First-principles data

With r2SCAN, we obtain for a neutral Mn-on-B antisite (next to 2 B, 2 Co, 4 Fe and 2 Mn) in MnFe6CoB4 (space group Cmm2) (36-atom cell) (remark: doubtful) a mean outward NN displacement Δr around the defect of 0.094 angstrom and a displacement d_max of the most displaced host atom of 0.135 angstrom.
With r2SCAN, we obtain for a neutral Ni-on-Cr antisite in CrNi9Cu2 (space group P4/mmm) (48-atom cell) a mean outward NN displacement Δr around the defect of -0.014 angstrom and a displacement d_max of the most displaced host atom of 0.018 angstrom.
Calculations on a neutral In vacancy (V_In) (site 4 of 4) in In₄N₃P (space group No. 156) (32 atoms/cell) with r2SCAN yield a mean outward NN displacement Δr around the defect of 0.263 angstrom and a displacement d_max of the most displaced host atom of 0.621 angstrom.
Calculations on a neutral La vacancy (V_La) in La₂Zn₇Ga (space group No. 115) (30 atoms/cell) with r2SCAN yield a mean outward NN displacement Δr around the defect of -0.028 angstrom and a displacement d_max of the most displaced host atom of 0.283 angstrom.
Calculations on neutral In on the P site (In_P) (site 4 of 4) in In₇P₄As₂Sb (space group No. 8) (42 atoms/cell) with r2SCAN yield a mean outward NN displacement Δr around the defect of 0.162 angstrom and a displacement d_max of the most displaced host atom of 0.170 angstrom.
With r2SCAN, we obtain for a neutral Ge vacancy (4-fold site) in Fe2Ge3 (space group P-4c2) (40-atom cell) (remark: doubtful: the cells may be in different spin or electronic states, so their differences needn't come from the stated change) a mean outward NN displacement Δr around the defect of -0.015 angstrom and a displacement d_max of the most displaced host atom of 0.459 angstrom.
With r2SCAN, we obtain for neutral Ir on the Si site (Ir_Si) in BaIrRhSi₂ (space group No. 119) (25 atoms/cell) a mean outward NN displacement Δr around the defect of -0.126 angstrom and a displacement d_max of the most displaced host atom of 0.320 angstrom.
Calculations on a neutral Ni vacancy (V_Ni) in LaPdNiSb₂ (space group No. 129) (30 atoms/cell) with r2SCAN yield a mean outward NN displacement Δr around the defect of -0.017 angstrom and a displacement d_max of the most displaced host atom of 0.051 angstrom.